| Compound | Case | Method | Remark | E_des [eV] |
|---|---|---|---|---|
| (110) diamond surface with H coverage | reaction H* → H(g) (desorption of a radical) at a surface C atom, 1.07 nm² cell | RPBE//r2SCAN+rVV10 | not checked against measurements | 4.01 |